Calculated properties

* interstitial C at the asymmetric 52.2° grain boundary (3 -4 0)/(2 -11 10) (Σ75) in bcc Mo, site ranked 42 of 140 from the most stable by a learned potential, 0.67 solute atoms per nm²: r2SCAN minimum C-Mo distance 2.01 Å, Bader charge on the carbon solute -1.57 e, V_Voronoi(C solute) 9.4 Å^3